Computed values

Crystal & Symmetry & Functional & Remark & Mixing energy relative to SrCa$_{2}$Te$_{3}$ and SrCa$_{2}$Se$_{3}$ in the P$\bar{3}$m1 structure [meV atom⁻¹] \\
\hline
SrCa$_{2}$Te$_{2}$Se & No. 12 & mBEEF & doubtful: it includes the strain energy of another functional's geometry & 20.85 \\